{"formula": "SrTiPd2Bi2", "sg": "I-42d", "xc": "r2SCAN", "shear modulus G [GPa]": 33, "E [GPa]": 87}